Calculated properties

With detailed balance with unit sticking on r2SCAN+rVV10//rev-vdW-DF2, we obtain for HCN adsorbed on Si-terminated tetragonal MoSi2(112) (remark: the same calculation in rev-vdW-DF2 missed its lab check on binding energies; the surface itself rearranges) a log10 of the desorption rate constant in s⁻¹ (200 °C) of -1.2, a log10 of the desorption rate constant in s⁻¹ (300 °C) of 2.0 and a log10 of the desorption rate constant in s⁻¹ (400 °C) of 4.3.
With harmonic transition-state theory on RPBE//rev-vdW-DF2, we obtain for the loss of one Cl atom from adsorbed RhCl(PF3)2 to the Rh(111) surface, leaving Rh(PF3)2* and Cl*, at a silicon precoverage of 10.2 atoms per nm² (1.57 nm² of surface per periodic cell) (remark: an adsorbed state may be short-lived; it may split as it lands; no saddle, as the path falls straight to the products; may be too fast, as any rise to the separated fragments isn't counted) a log10 of the forward rate constant in s⁻¹ (200 °C) of 11.1, a log10 of the forward rate constant in s⁻¹ (300 °C) of 11.3 and a log10 of the forward rate constant in s⁻¹ (400 °C) of 11.4.
With LAK on r2SCAN geometries, we obtain for a Ga atom (bonded to 5 O; to 4 O without the defect; 2.55 Å from the defect) at interstitial H (charge +1; as a hydroxyl; nearest metals Ga at 2.4 Å, Ga at 2.5 Å, Ga at 2.6 Å, Ga at 2.6 Å and Ga at 2.7 Å) in Ga2O3 (amorphous) (remark: such values missed their lab check; a learned potential made the glass) a quadrupole coupling C_Q of ⁷¹Ga of -21.3 MHz.
Calculations on a 6-atom Pt cluster on Cu(100) (lowest form found, unreacted with the surface) with RPBE (remark: the same calculation in r2SCAN+rVV10 missed its lab check; a larger cell may hold a lower, longer shape; rests on an intact structure that is metastable against reacting with the surface) yield a binding energy per atom against isolated adatoms (positive if bound) of 0.23 eV, an energy to detach one atom as an isolated adatom of 0.07 eV, an energy per atom relative to the bulk metal of 0.21 eV, a binding energy per atom against free atoms (positive if bound) of 4.61 eV, an energy to split into adsorbed clusters of 4 and 2 atoms of 0.50 eV and an energy to split into adsorbed clusters of 3 and 3 atoms of -0.02 eV.
Calculations on the Mo adatom on Si-terminated A15 Mo3Si(110) (bulk-truncated surface, most stable termination) with GGA-PBEsol (remark: the same calculation in r2SCAN missed its lab check on pure metals' adatoms) yield a migration barrier (along [001]) of 0.70 eV and an activation energy of diffusion, formation plus migration (along [001], stoichiometric crystal at 300 °C) of 1.98 eV.
Calculations on the gas-phase dissociative electron attachment e⁻ + NiCp(OH) → NiCp + OH⁻ with B2GP-PLYP-D3(BJ)//ωB97X-D3(BJ) (remark: not checked against measurements) yield a thermochemical threshold energy at 0 K of 1.75 eV.
Calculations on the etch step (*O)2SiF(OH) + HF(g) + HF(g) → (*O)SiF2(OH) + *OH + HF(g) (HF breaking the Si-O back bond, with a second HF as the proton's relay) on amorphous SiO2 with an OH coverage of 4.1 nm⁻² (site with one Si atom initially bonded to one F (1.59 Å) and three O (1.59, 1.61, 1.63 Å), 1.45 nm² surface cell) with RPBE//r2SCAN+rVV10 (remark: r2SCAN+rVV10 missed its lab check on barriers; a better way to the gas may need less; one patch of a glass that a learned potential made; one site of one small amorphous model; the reference surface relaxed to a lower form; the surface is metastable, as it has a lower form) yield an overall barrier (largest rise from any state to a later one, desorption included) of 1.05 eV.
Calculations on the reaction TaBr5* + AlI3* → AlBrI3* + TaBr4* on Al-terminated Al3Ta(110) with harmonic transition-state theory on r2SCAN+rVV10//rev-vdW-DF2 (remark: the same calculation in rev-vdW-DF2 missed its lab check on barriers; a bond is so stretched that an adsorbate may be little more than its pieces; further bonds break past the saddle) yield a log10 of the backward rate constant in s⁻¹ (300 °C, per site at unit coverages) of 1.4.
With HSE06 (partly with r2SCAN force constants) + T-matrix and Boltzmann transport, we obtain for a Si-for-O substitution (Si_O) in α-alumina (space group No. 167) (q = +4, Si relaxed into a vacancy–Si_i-like complex, phonon–electron scattering omitted, n_def = 1 × 10^20 cm^-3, directional avg.) (remark: the same calculation in r2SCAN missed its lab check on dopants that give free carriers; the defect's scattering is probably a little low) a lattice thermal conductivity at 300 K (with only the defect's force-constant change) of 24.5 W/(m K).
Calculations on a free pair of neutral chlorine and hafnium atoms (energies in the center-of-mass system, classical scattering by the repulsive branch of the lowest state identified) with scalar-relativistic ωB97M-V (remark: not checked against measurements) yield a momentum-transfer cross section (at 100 eV) of 4.17 Å², a momentum-transfer cross section (at 300 eV) of 2.55 Å², a momentum-transfer cross section (at 1000 eV) of 1.34 Å² and a momentum-transfer cross section (at 3000 eV) of 0.693 Å².
With PBEsol on HSE06 geometries, we obtain for a silicon–carbon divacancy (v_Si–v_C) in 3C-silicon carbide (3C polytype, charge 0, spin 1, about C3v symmetry, nucleus: Si with 4 C at 1.88 to 1.89 Å, 4.72 Å from the atom with the most spin, mean of 3 alike) a net spin on the atom (in its Voronoi cell) of -0.001 electrons.
Calculations on CH3NC(CH2)O(a) → CH3NC(CH)O(a) + H(a) on the Ru(10-11) facet with harmonic transition-state theory on RPBE//rev-vdW-DF2 yield a log10 of the forward rate constant in s⁻¹ (200 °C) of 10.4, a log10 of the forward rate constant in s⁻¹ (300 °C) of 10.9, a log10 of the forward rate constant in s⁻¹ (400 °C) of 11.3 and a log10 of the backward rate constant in s⁻¹ (300 °C, per site at unit coverages) of 7.5.
With r2SCAN+rVV10, we obtain for wz-AlN with a cation-site La concentration of 8.33% ((0001) film, -1% biaxial strain, one Al44La4N48 SQS) a density of 3.814 g/cm³, an effective polar phonon frequency (perpendicular to c) of 603 cm-1 and an effective polar phonon frequency (along c) of 543 cm-1.
Calculations on a Zn atom (with a share of the trapped electrons; neighbours O at 2.02, 2.02 and 2.03 Å; nearest metal In at 2.50 Å; 5.41 Å from the defect) at an O vacancy holding one H (charge -1; as H on metal; the missing O was bonded to 1 In and 3 Zn; nearest metals Zn at 1.7 Å, Zn at 1.9 Å, Zn at 2.6 Å, In at 3.1 Å and Ga at 3.3 Å) in InGaZnO4 (amorphous) with HSE06 ΔSCF on r2SCAN geometries (remark: not checked against measurements; a learned potential made the glass; metals trap two of the electrons, and in HSE06 such forms are almost never as stable as charge +1; without the cell's charged background, about 0.2 eV higher per unit of positive charge) yield a core-level Zn 2p binding-energy shift (relative to its element's mean in the defect-free film) of 0.19 eV.
Calculations on dissociative ionization of gaseous HfBr2 into HfBr + Br⁺ + 2 e⁻ by electron impact with r2SCAN-D4//ωB97X-D3(BJ) (remark: not checked against measurements; includes a large, rough spin-orbit shift) yield a thermochemical threshold energy at 0 K of 16.59 eV.
With CCSD(T)//ωB97X-D3(BJ), we obtain for the gas-phase dissociation GaMe(NHMe) → Ga(NHMe) + CH3 (remark: not checked against measurements) a bond dissociation energy at 0 K of 1.11 eV.
Calculations on the initial uptake of HfCl4 after the inhibitor (dimethylamino)dimethyl(octyl)silane (100 Pa; a full layer wherever it stays) on bare W(110) versus amorphous Si3N4 with 4.3 NH2 and 4.3 NH per nm² (precursor at 10 Pa) with transition-state theory on r2SCAN+rVV10 (no better than guessing on published processes) (remark: this method missed its lab check on sticking probabilities; first steps on ideal surfaces, not a film's selectivity; one patch of a glass that a learned potential made; the slab has a lower form; this approach missed its lab check on selectivity; uptake on Si3N4 may be too high; uptake on W(110) is rough) yield a log10 of the uptake rate on W(110) over that on Si3N4 (150 °C) of -6.4, a log10 of the uptake rate on W(110) over that on Si3N4 (250 °C) of -6.0 and a log10 of the uptake rate on W(110) over that on Si3N4 (350 °C) of -6.4.
Calculations on the reaction [C5H7O2]* + Mo(PhEt)2 → [C5H7O2]Mo(PhEt)* + PhEt (Mo(PhEt)2 = bis(ethylbenzene)molybdenum) at a full inhibitor layer of acetylacetone (enol) (bound by Hacac → C5H7O2* + ½ H2; 3.3 per nm²), less one molecule per cell, on Mo (110), bare (cell footprint 1.54 nm²) with rev-vdW-DF2//r2SCAN+rVV10 (remark: not checked against measurements; from a constrained structure, not a true saddle) yield a transition-state energy (relative to the separated reactants) of 1.32 eV and an activation barrier (from the adsorbed state) of 2.12 eV.
With B3LYP-D4/C-PCM, we obtain for the third intermediate in the aqueous cleavage of the Si-N bond of Si(NH2)3-NHSi(NH2)3 (a cluster model of silicon nitride) by water (helped by H3PO4) (3 further explicit waters, etchant at 1 mol/L, associative path; at this point: adduct) a Si-N distance (bond to the leaving group) of 2.030 Å, a Si-O distance (new bond) of 1.656 Å and an angle between the new bond and the bond to the leaving group of 91 degrees.
Calculations on Al substituting for Ir at the Σ5 (310)[001] symmetric tilt grain boundary in CsCl-type IrAl (substituting on the most open Ir site, one antisite atom per 0.85 nm²) with r²SCAN (remark: not checked against measurements) yield a segregation energy from a substitutional site in bulk IrAl (negative if bound) of -1.30 eV.
Calculations on Hf(HI)(NH)* → Hf(NH)* + HI* on Hf/N-terminated HfN(100) with rev-vdW-DF2 (remark: this method missed its lab check; the program warned about an electronic state; freeing the products takes more than this barrier; a reactant or product has no intact minimum; further bonds break past the saddle) yield an activation barrier from the adsorbed reactant of 0.37 eV.
With transition-state theory on r2SCAN+rVV10, we obtain for (cyclopentadienyl)tris(dimethylamido)hafnium adsorbed on a full inhibitor layer of HCOOH (bound by HCOOH → CHO2* + ½ H2; 7.4 per nm²) on W (110), bare (cell footprint 1.48 nm²) (remark: not checked against measurements; with estimated vibrations) a log10 of the rate constant of molecular desorption in s⁻¹ (150 °C) of 11.9.
Calculations on the gas-phase reaction Sc(Me-amd)3 → Sc(Me-amd)2 + Me-amd (Me-amd: N,N'-dimethylacetamidinato) with ωB97M-V//PBE0-D3(BJ) (remark: not checked against measurements) yield a bond dissociation enthalpy at 298 K of 453.5 kJ/mol, a Gibbs energy of reaction at 298 K and 1 bar of 393 kJ/mol, a Gibbs energy of reaction at 500 K and 1 bar of 349 kJ/mol and a Gibbs energy of reaction at 700 K and 1 bar of 306 kJ/mol.
With optB88-vdW//r2SCAN+rVV10, we obtain for the reaction Hf(MeCp)2Me2 → Hf(MeCp)2Me* + Me* (Hf(MeCp)2Me2 = dimethylbis(methylcyclopentadienyl)hafnium) on amorphous WO3 with 4.1 OH per nm² (a model of tungsten's native oxide) (1.46 nm² cell) (remark: r2SCAN+rVV10 missed its lab check on barriers; one patch of a glass that a learned potential made) an activation barrier (from the adsorbed state) of 0.76 eV and a transition-state energy (relative to the separated reactants) of -0.42 eV.